DFT results

1. VMoTc2 (Fm-3m), hydrogen interstitial: r2SCAN H–host binding energy for a single guest atom -0.70 eV, relaxation volume of one H interstitial 3.1 Å3, change in total magnetic moment of the cell on adding one H atom 0.79 μB
2. Sc2Pt (Pnma), interstitial H: r2SCAN H–host binding energy for a single guest atom 0.48 eV, relaxation volume of one H interstitial 0.9 Å3, change in total magnetic moment of the cell on adding one H atom 0.00 μB
3. Ni5Be4Zn (R-3m), hydrogen interstitial: r2SCAN H–host binding energy for a single guest atom -0.59 eV, relaxation volume of one H interstitial 3.3 Å3, change in total magnetic moment of the cell on adding one H atom -2.29 μB
4. Al2SbP (I-42d), hydrogen interstitial: r2SCAN+rVV10 (remark: may include the filling of a band) H–host binding energy for a single guest atom -1.48 eV
5. LaAg2Sb2 (Cmcm), hydrogen interstitial: r2SCAN+rVV10 H–host binding energy for a single guest atom -0.30 eV, relaxation volume of one H interstitial 2.8 Å3, change in total magnetic moment of the cell on adding one H atom 0.00 μB
6. Ni2GaSi3 (Pn-3m), hydrogen interstitial: r2SCAN H–host binding energy for a single guest atom -1.28 eV, relaxation volume of one H interstitial 3.6 Å3, change in total magnetic moment of the cell on adding one H atom 0.00 μB
7. double perovskite Sr2ScTaO6 (P21/c), hydrogen interstitial: r2SCAN (remark: may include the filling of a band) H–host binding energy for a single guest atom -2.47 eV
8. VMo2B4 (Immm), interstitial H: r2SCAN H–host binding energy for a single guest atom -1.35 eV, relaxation volume of one H interstitial 2.9 Å3, change in total magnetic moment of the cell on adding one H atom 0.01 μB
9. CaSn2Sb2 (R-3m), hydrogen interstitial: r2SCAN (remark: in a cell of 15 atoms) H–host binding energy for a single guest atom -0.86 eV, relaxation volume of one H interstitial 4.4 Å3
10. Nd3Y3Mg23 (R3m), hydrogen interstitial: r2SCAN (remark: 4f moments left out) H–host binding energy for a single guest atom 0.82 eV, relaxation volume of one H interstitial 0.6 Å3, change in total magnetic moment of the cell on adding one H atom 0.00 μB
11. Ti2Ga5Ge (Cmmm), hydrogen interstitial: r2SCAN H–host binding energy for a single guest atom -0.93 eV, relaxation volume of one H interstitial 3.3 Å3, change in total magnetic moment of the cell on adding one H atom 0.00 μB
12. Pt6Sn5 (C2/c), interstitial H: r2SCAN H–host binding energy for a single guest atom -0.62 eV, relaxation volume of one H interstitial 6.9 Å3, change in total magnetic moment of the cell on adding one H atom 0.00 μB
13. Sr3Ca3RhPd2 (P-62m), hydrogen interstitial: BEEF-vdW H–host binding energy for a single guest atom 0.52 eV, relaxation volume of one H interstitial 2.1 Å3, change in total magnetic moment of the cell on adding one H atom 0.00 μB
14. tetragonal YC2, hydrogen interstitial: r2SCAN H–host binding energy for a single guest atom -0.85 eV, relaxation volume of one H interstitial 1.2 Å3, change in total magnetic moment of the cell on adding one H atom 0.00 μB
15. TaN (P-6), interstitial H: r2SCAN H–host binding energy for a single guest atom -1.20 eV, relaxation volume of one H interstitial 2.1 Å3, change in total magnetic moment of the cell on adding one H atom 0.00 μB
16. CdBiSb (P1), hydrogen interstitial: r2SCAN+rVV10 (remark: in a cell of 12 atoms) H–host binding energy for a single guest atom -0.56 eV, relaxation volume of one H interstitial 7.3 Å3
17. LiTiPd (P4/nmm), hydrogen interstitial: BEEF-vdW H–host binding energy for a single guest atom 0.44 eV, relaxation volume of one H interstitial 1.2 Å3, change in total magnetic moment of the cell on adding one H atom 0.00 μB
18. Pd3CuAs8 (R-3), interstitial H: r2SCAN+rVV10 H–host binding energy for a single guest atom -0.59 eV, relaxation volume of one H interstitial 7.7 Å3, change in total magnetic moment of the cell on adding one H atom 0.00 μB
19. Ir5Si3 (Pbam), interstitial H: r2SCAN H–host binding energy for a single guest atom -0.87 eV, relaxation volume of one H interstitial 6.3 Å3, change in total magnetic moment of the cell on adding one H atom 0.00 μB
20. pyrite-type NiP2, hydrogen interstitial: r2SCAN H–host binding energy for a single guest atom -0.98 eV, relaxation volume of one H interstitial 5.8 Å3
21. CaNi5 (P6/mmm), hydrogen interstitial: r2SCAN H–host binding energy for a single guest atom 0.17 eV, relaxation volume of one H interstitial 2.8 Å3, change in total magnetic moment of the cell on adding one H atom -0.64 μB, net magnetic moment reduction caused by one added H atom 0.64 μB
22. Y3Pt2Ga9 (Immm), hydrogen interstitial: r2SCAN H–host binding energy for a single guest atom -0.07 eV, relaxation volume of one H interstitial 6.4 Å3, change in total magnetic moment of the cell on adding one H atom 0.00 μB
23. LaRh6GeAs3 (P-6m2), interstitial H: r2SCAN H–host binding energy for a single guest atom -0.67 eV, relaxation volume of one H interstitial 3.2 Å3, change in total magnetic moment of the cell on adding one H atom 0.00 μB
24. ZrTi2N3 (P3112), hydrogen interstitial: r2SCAN H–host binding energy for a single guest atom -1.84 eV, relaxation volume of one H interstitial 2.6 Å3, change in total magnetic moment of the cell on adding one H atom 0.00 μB